Task: estimate the Boltzmann equation in PET-MAD (on a structure that the potential relaxed and DFT didn't) result for HgHfB₂O₆ (R3̄, rhombohedral) (temperature: 300).
Answer: isotropic average of the lattice thermal conductivity κl at room temperature from MLP-based BTE calculations 3.90 W m-1 K-1, κL along the highest-κL direction (BTE, MLIP, 300 K) 4.30 W m-1 K-1, lattice thermal conductivity along the least conductive direction at room temperature (BTE, machine-learned potential) 3.10 W m-1 K-1, highest-to-lowest directional ratio of lattice thermal conductivity κl at room temperature obtained by solving the BTE with a machine learning potential (MLP) 1.42, MLIP-BTE average κ_lat at room temperature with no isotope scattering 4.00 W m-1 K-1 and mean relative phonon linewidth at room temperature (BTE, machine-learning potential) 2.2 %

Task: estimate the Boltzmann equation in PET-MAD, on a structure that the potential relaxed and DFT didn't result for CuBe₂BS₄ (I4̄2m, tetragonal) (temperature: 300).
Answer: isotropic average of the lattice thermal conductivity κl at room temperature from MLP-based BTE calculations 18.76 W m-1 K-1, κL along the highest-κL direction (BTE, MLIP, 300 K) 18.92 W m-1 K-1, lattice thermal conductivity along the least conductive direction at room temperature (BTE, machine-learned potential) 18.67 W m-1 K-1, highest-to-lowest directional ratio of lattice thermal conductivity κl at room temperature obtained by solving the BTE with a machine learning potential (MLP) 1.01, MLIP-BTE average κ_lat at room temperature with no isotope scattering 19.15 W m-1 K-1 and mean relative phonon linewidth at room temperature (BTE, machine-learning potential) 0.9 %

Q: What does Boltzmann equation in PET-MAD, on a structure that the potential relaxed and DFT didn't give for Na₂GeWN₄ (Pmn2₁, orthorhombic) (temperature: 300)?
A: The isotropic average of the lattice thermal conductivity κl at room temperature from MLP-based BTE calculations is 14.71 W m-1 K-1, the κL along the highest-κL direction (BTE, MLIP, 300 K) is 25.58 W m-1 K-1, the lattice thermal conductivity along the least conductive direction at room temperature (BTE, machine-learned potential) is 4.95 W m-1 K-1, the highest-to-lowest directional ratio of lattice thermal conductivity κl at room temperature obtained by solving the BTE with a machine learning potential (MLP) is 5.17, the MLIP-BTE average κ_lat at room temperature with no isotope scattering is 14.87 W m-1 K-1 and the mean relative phonon linewidth at room temperature (BTE, machine-learning potential) is 1.4 %.

Task: estimate the Boltzmann equation in PET-MAD, on a structure that the potential relaxed and DFT didn't result for NaLuO2 (R-3m) (temperature: 300).
Answer: isotropic average of the lattice thermal conductivity κl at room temperature from MLP-based BTE calculations 9.36 W m-1 K-1, κL along the highest-κL direction (BTE, MLIP, 300 K) 11.87 W m-1 K-1, lattice thermal conductivity along the least conductive direction at room temperature (BTE, machine-learned potential) 4.33 W m-1 K-1, highest-to-lowest directional ratio of lattice thermal conductivity κl at room temperature obtained by solving the BTE with a machine learning potential (MLP) 2.74, MLIP-BTE average κ_lat at room temperature with no isotope scattering 9.36 W m-1 K-1 and mean relative phonon linewidth at room temperature (BTE, machine-learning potential) 2.6 %

Task: estimate the Boltzmann equation in PET-MAD, on a structure that the potential relaxed and DFT didn't result for Ag₂InGaS₄ (I4̄, tetragonal) (temperature: 300).
Answer: isotropic average of the lattice thermal conductivity κl at room temperature from MLP-based BTE calculations 0.68 W m-1 K-1, κL along the highest-κL direction (BTE, MLIP, 300 K) 0.70 W m-1 K-1, lattice thermal conductivity along the least conductive direction at room temperature (BTE, machine-learned potential) 0.65 W m-1 K-1, highest-to-lowest directional ratio of lattice thermal conductivity κl at room temperature obtained by solving the BTE with a machine learning potential (MLP) 1.08, MLIP-BTE average κ_lat at room temperature with no isotope scattering 0.69 W m-1 K-1 and mean relative phonon linewidth at room temperature (BTE, machine-learning potential) 4.2 %

Task: estimate the Boltzmann equation in PET-MAD, on a structure that the potential relaxed and DFT didn't result for monoclinic ZrO₂ (P2₁/c, monoclinic) (temperature: 300, grain: 20).
Answer: isotropic average of the lattice thermal conductivity κl at room temperature from MLP-based BTE calculations 10.04 W m-1 K-1, κL along the highest-κL direction (BTE, MLIP, 300 K) 10.90 W m-1 K-1, lattice thermal conductivity along the least conductive direction at room temperature (BTE, machine-learned potential) 8.64 W m-1 K-1, highest-to-lowest directional ratio of lattice thermal conductivity κl at room temperature obtained by solving the BTE with a machine learning potential (MLP) 1.26, MLIP-BTE average κ_lat at room temperature with no isotope scattering 10.14 W m-1 K-1 and mean relative phonon linewidth at room temperature (BTE, machine-learning potential) 1.6 %
Experimentally, it has a thermal conductivity of 7.1 W/(m K) (monoclinic, ceramic, 298 K).

Task: estimate the Boltzmann equation in PET-MAD, on a structure that the potential relaxed and DFT didn't result for Ag₂Th₅As₂O₈ (I4/mmm, tetragonal) (temperature: 300).
Answer: isotropic average of the lattice thermal conductivity κl at room temperature from MLP-based BTE calculations 3.96 W m-1 K-1, MLIP-BTE average κ_lat at room temperature with no isotope scattering 3.96 W m-1 K-1, mean relative phonon linewidth at room temperature (BTE, machine-learning potential) 2.5 %, wave-like tunneling fraction of κL at room temperature from the Boltzmann transport equation with a machine learning potential 9 %, fractional four-phonon scattering rate Γ4/Γ_tot of heat-carrying phonons at room temperature from the Boltzmann transport equation (BTE) using an ML interatomic potential 7 % and phonon MFP at 50% of cumulative κL at room temperature from the Boltzmann transport equation with an MLIP 6.6 nm

Q: What does Boltzmann equation in PET-MAD, on a structure that the potential relaxed and DFT didn't give for Hg₂Pt₃O₈ (C2/m, monoclinic) (temperature: 300)?
A: The isotropic average of the lattice thermal conductivity κl at room temperature from MLP-based BTE calculations is 5.86 W m-1 K-1, the κL along the highest-κL direction (BTE, MLIP, 300 K) is 7.75 W m-1 K-1, the lattice thermal conductivity along the least conductive direction at room temperature (BTE, machine-learned potential) is 3.17 W m-1 K-1, the highest-to-lowest directional ratio of lattice thermal conductivity κl at room temperature obtained by solving the BTE with a machine learning potential (MLP) is 2.44, the MLIP-BTE average κ_lat at room temperature with no isotope scattering is 5.89 W m-1 K-1 and the mean relative phonon linewidth at room temperature (BTE, machine-learning potential) is 1.1 %.

Task: estimate the Boltzmann equation in PET-MAD (on a structure that the potential relaxed and DFT didn't) result for LiCaBi (Pnma, orthorhombic) (temperature: 300).
Answer: isotropic average of the lattice thermal conductivity κl at room temperature from MLP-based BTE calculations 2.80 W m-1 K-1, κL along the highest-κL direction (BTE, MLIP, 300 K) 3.20 W m-1 K-1, lattice thermal conductivity along the least conductive direction at room temperature (BTE, machine-learned potential) 2.10 W m-1 K-1, highest-to-lowest directional ratio of lattice thermal conductivity κl at room temperature obtained by solving the BTE with a machine learning potential (MLP) 1.54, MLIP-BTE average κ_lat at room temperature with no isotope scattering 2.80 W m-1 K-1 and mean relative phonon linewidth at room temperature (BTE, machine-learning potential) 1.6 %

Q: What does Boltzmann equation in PET-MAD, on a structure that the potential relaxed and DFT didn't give for BePtSe₂ (P4₂/mmc, tetragonal) (temperature: 300)?
A: The isotropic average of the lattice thermal conductivity κl at room temperature from MLP-based BTE calculations is 32.61 W m-1 K-1, the κL along the highest-κL direction (BTE, MLIP, 300 K) is 40.44 W m-1 K-1, the lattice thermal conductivity along the least conductive direction at room temperature (BTE, machine-learned potential) is 16.95 W m-1 K-1, the highest-to-lowest directional ratio of lattice thermal conductivity κl at room temperature obtained by solving the BTE with a machine learning potential (MLP) is 2.39, the MLIP-BTE average κ_lat at room temperature with no isotope scattering is 34.79 W m-1 K-1 and the mean relative phonon linewidth at room temperature (BTE, machine-learning potential) is 0.3 %.

Q: What does Boltzmann equation in PET-MAD, on a structure that the potential relaxed and DFT didn't give for LaBiS₃ (Pnma, orthorhombic) (temperature: 300)?
A: The isotropic average of the lattice thermal conductivity κl at room temperature from MLP-based BTE calculations is 1.23 W m-1 K-1, the κL along the highest-κL direction (BTE, MLIP, 300 K) is 2.23 W m-1 K-1, the lattice thermal conductivity along the least conductive direction at room temperature (BTE, machine-learned potential) is 0.59 W m-1 K-1, the highest-to-lowest directional ratio of lattice thermal conductivity κl at room temperature obtained by solving the BTE with a machine learning potential (MLP) is 3.80, the MLIP-BTE average κ_lat at room temperature with no isotope scattering is 1.23 W m-1 K-1 and the mean relative phonon linewidth at room temperature (BTE, machine-learning potential) is 4.4 %.

Q: What does Boltzmann equation in PET-OMAD (on a structure that the potential relaxed and DFT didn't) give for BaSrIn4P4 (P-3m1) (temperature: 300)?
A: The isotropic average of the lattice thermal conductivity κl at room temperature from MLP-based BTE calculations is 5.30 W m-1 K-1, the κL along the highest-κL direction (BTE, MLIP, 300 K) is 6.00 W m-1 K-1, the lattice thermal conductivity along the least conductive direction at room temperature (BTE, machine-learned potential) is 4.00 W m-1 K-1, the highest-to-lowest directional ratio of lattice thermal conductivity κl at room temperature obtained by solving the BTE with a machine learning potential (MLP) is 1.50, the MLIP-BTE average κ_lat at room temperature with no isotope scattering is 5.30 W m-1 K-1 and the mean relative phonon linewidth at room temperature (BTE, machine-learning potential) is 1.4 %.

Task: estimate the Boltzmann equation in PET-MAD, on a structure that the potential relaxed and DFT didn't result for Na2SiTeO6 (P-31c) (temperature: 300).
Answer: isotropic average of the lattice thermal conductivity κl at room temperature from MLP-based BTE calculations 8.07 W m-1 K-1, κL along the highest-κL direction (BTE, MLIP, 300 K) 10.35 W m-1 K-1, lattice thermal conductivity along the least conductive direction at room temperature (BTE, machine-learned potential) 3.52 W m-1 K-1, highest-to-lowest directional ratio of lattice thermal conductivity κl at room temperature obtained by solving the BTE with a machine learning potential (MLP) 2.94, MLIP-BTE average κ_lat at room temperature with no isotope scattering 8.16 W m-1 K-1 and mean relative phonon linewidth at room temperature (BTE, machine-learning potential) 1.3 %

Task: estimate the Boltzmann equation in PET-MAD, on a structure that the potential relaxed and DFT didn't result for KReO₄ (I4₁/a, tetragonal) (temperature: 300).
Answer: isotropic average of the lattice thermal conductivity κl at room temperature from MLP-based BTE calculations 0.95 W m-1 K-1, κL along the highest-κL direction (BTE, MLIP, 300 K) 0.96 W m-1 K-1, lattice thermal conductivity along the least conductive direction at room temperature (BTE, machine-learned potential) 0.93 W m-1 K-1, highest-to-lowest directional ratio of lattice thermal conductivity κl at room temperature obtained by solving the BTE with a machine learning potential (MLP) 1.03, MLIP-BTE average κ_lat at room temperature with no isotope scattering 0.95 W m-1 K-1 and mean relative phonon linewidth at room temperature (BTE, machine-learning potential) 6.7 %

Task: estimate the Boltzmann equation in PET-MAD, on a structure that the potential relaxed and DFT didn't result for BeAuScS₃ (P3̄m1, trigonal) (temperature: 300).
Answer: isotropic average of the lattice thermal conductivity κl at room temperature from MLP-based BTE calculations 11.32 W m-1 K-1, κL along the highest-κL direction (BTE, MLIP, 300 K) 13.53 W m-1 K-1, lattice thermal conductivity along the least conductive direction at room temperature (BTE, machine-learned potential) 6.89 W m-1 K-1, highest-to-lowest directional ratio of lattice thermal conductivity κl at room temperature obtained by solving the BTE with a machine learning potential (MLP) 1.96, MLIP-BTE average κ_lat at room temperature with no isotope scattering 11.44 W m-1 K-1 and mean relative phonon linewidth at room temperature (BTE, machine-learning potential) 1.2 %

Q: What does Boltzmann equation in PET-OMat, on a structure that the potential relaxed and DFT didn't give for Sm₂VPO₈ (P1̄, triclinic) (temperature: 300)?
A: The isotropic average of the lattice thermal conductivity κl at room temperature from MLP-based BTE calculations is 1.74 W m-1 K-1, the κL along the highest-κL direction (BTE, MLIP, 300 K) is 1.90 W m-1 K-1, the lattice thermal conductivity along the least conductive direction at room temperature (BTE, machine-learned potential) is 1.57 W m-1 K-1, the highest-to-lowest directional ratio of lattice thermal conductivity κl at room temperature obtained by solving the BTE with a machine learning potential (MLP) is 1.21, the MLIP-BTE average κ_lat at room temperature with no isotope scattering is 1.75 W m-1 K-1 and the mean relative phonon linewidth at room temperature (BTE, machine-learning potential) is 3.1 %.

Task: estimate the Boltzmann equation in PET-OMat (on a structure that the potential relaxed and DFT didn't) result for FePS (P2₁/c, monoclinic) (temperature: 300, grain: 50).
Answer: isotropic average of the lattice thermal conductivity κl at room temperature from MLP-based BTE calculations 55.70 W m-1 K-1, κL along the highest-κL direction (BTE, MLIP, 300 K) 61.60 W m-1 K-1, lattice thermal conductivity along the least conductive direction at room temperature (BTE, machine-learned potential) 49.3 W m-1 K-1, highest-to-lowest directional ratio of lattice thermal conductivity κl at room temperature obtained by solving the BTE with a machine learning potential (MLP) 1.25, MLIP-BTE average κ_lat at room temperature with no isotope scattering 58.10 W m-1 K-1 and mean relative phonon linewidth at room temperature (BTE, machine-learning potential) 0.1 %

Task: estimate the Boltzmann equation in PET-OMAD (on a structure that the potential relaxed and DFT didn't) result for PtGeS (Pca2₁, orthorhombic) (temperature: 300).
Answer: isotropic average of the lattice thermal conductivity κl at room temperature from MLP-based BTE calculations 26.10 W m-1 K-1, κL along the highest-κL direction (BTE, MLIP, 300 K) 28.20 W m-1 K-1, lattice thermal conductivity along the least conductive direction at room temperature (BTE, machine-learned potential) 23.6 W m-1 K-1, highest-to-lowest directional ratio of lattice thermal conductivity κl at room temperature obtained by solving the BTE with a machine learning potential (MLP) 1.19, MLIP-BTE average κ_lat at room temperature with no isotope scattering 27.10 W m-1 K-1 and mean relative phonon linewidth at room temperature (BTE, machine-learning potential) 0.3 %

Task: estimate the Boltzmann equation in PET-MAD, on a structure that the potential relaxed and DFT didn't result for CaPdHf2O6 (Cmmm) (temperature: 300).
Answer: isotropic average of the lattice thermal conductivity κl at room temperature from MLP-based BTE calculations 6.90 W m-1 K-1, κL along the highest-κL direction (BTE, MLIP, 300 K) 9.40 W m-1 K-1, lattice thermal conductivity along the least conductive direction at room temperature (BTE, machine-learned potential) 4.52 W m-1 K-1, highest-to-lowest directional ratio of lattice thermal conductivity κl at room temperature obtained by solving the BTE with a machine learning potential (MLP) 2.08, MLIP-BTE average κ_lat at room temperature with no isotope scattering 6.94 W m-1 K-1 and mean relative phonon linewidth at room temperature (BTE, machine-learning potential) 3.1 %

Q: What does Boltzmann equation in PET-MAD, on a structure that the potential relaxed and DFT didn't give for OsP₂ (P2₁/m, monoclinic) (temperature: 300)?
A: The isotropic average of the lattice thermal conductivity κl at room temperature from MLP-based BTE calculations is 57.15 W m-1 K-1, the κL along the highest-κL direction (BTE, MLIP, 300 K) is 73.90 W m-1 K-1, the lattice thermal conductivity along the least conductive direction at room temperature (BTE, machine-learned potential) is 39.2 W m-1 K-1, the highest-to-lowest directional ratio of lattice thermal conductivity κl at room temperature obtained by solving the BTE with a machine learning potential (MLP) is 1.89, the MLIP-BTE average κ_lat at room temperature with no isotope scattering is 58.72 W m-1 K-1 and the mean relative phonon linewidth at room temperature (BTE, machine-learning potential) is 0.3 %.

Q: What does Boltzmann equation in PET-MAD, on a structure that the potential relaxed and DFT didn't give for half-Heusler TaRuSb (temperature: 300)?
A: The isotropic average of the lattice thermal conductivity κl at room temperature from MLP-based BTE calculations is 12.64 W m-1 K-1, the κL along the highest-κL direction (BTE, MLIP, 300 K) is 12.64 W m-1 K-1, the lattice thermal conductivity along the least conductive direction at room temperature (BTE, machine-learned potential) is 12.64 W m-1 K-1, the highest-to-lowest directional ratio of lattice thermal conductivity κl at room temperature obtained by solving the BTE with a machine learning potential (MLP) is 1.00, the MLIP-BTE average κ_lat at room temperature with no isotope scattering is 12.77 W m-1 K-1 and the mean relative phonon linewidth at room temperature (BTE, machine-learning potential) is 0.9 %.

Q: What does Boltzmann equation in PET-OMat, on a structure that the potential relaxed and DFT didn't give for NiP2 (Pnnm) (temperature: 300)?
A: The isotropic average of the lattice thermal conductivity κl at room temperature from MLP-based BTE calculations is 48.84 W m-1 K-1, the κL along the highest-κL direction (BTE, MLIP, 300 K) is 50.98 W m-1 K-1, the lattice thermal conductivity along the least conductive direction at room temperature (BTE, machine-learned potential) is 45.63 W m-1 K-1, the highest-to-lowest directional ratio of lattice thermal conductivity κl at room temperature obtained by solving the BTE with a machine learning potential (MLP) is 1.12, the MLIP-BTE average κ_lat at room temperature with no isotope scattering is 51.73 W m-1 K-1 and the mean relative phonon linewidth at room temperature (BTE, machine-learning potential) is 0.3 %.

Task: estimate the Boltzmann equation in PET-MAD, on a structure that the potential relaxed and DFT didn't result for KLi2Cu3N2 (C2) (temperature: 300).
Answer: isotropic average of the lattice thermal conductivity κl at room temperature from MLP-based BTE calculations 2.43 W m-1 K-1, κL along the highest-κL direction (BTE, MLIP, 300 K) 2.66 W m-1 K-1, lattice thermal conductivity along the least conductive direction at room temperature (BTE, machine-learned potential) 2.03 W m-1 K-1, highest-to-lowest directional ratio of lattice thermal conductivity κl at room temperature obtained by solving the BTE with a machine learning potential (MLP) 1.31, MLIP-BTE average κ_lat at room temperature with no isotope scattering 2.46 W m-1 K-1 and mean relative phonon linewidth at room temperature (BTE, machine-learning potential) 2.8 %

Q: What does Boltzmann equation in PET-MAD, on a structure that the potential relaxed and DFT didn't give for NaBi₂InO₆ (P3, trigonal) (temperature: 300)?
A: The isotropic average of the lattice thermal conductivity κl at room temperature from MLP-based BTE calculations is 1.34 W m-1 K-1, the MLIP-BTE average κ_lat at room temperature with no isotope scattering is 1.34 W m-1 K-1, the mean relative phonon linewidth at room temperature (BTE, machine-learning potential) is 5.5 %, the wave-like tunneling fraction of κL at room temperature from the Boltzmann transport equation with a machine learning potential is 38 %, the fractional four-phonon scattering rate Γ4/Γ_tot of heat-carrying phonons at room temperature from the Boltzmann transport equation (BTE) using an ML interatomic potential is 13 % and the phonon MFP at 50% of cumulative κL at room temperature from the Boltzmann transport equation with an MLIP is 14.5 nm.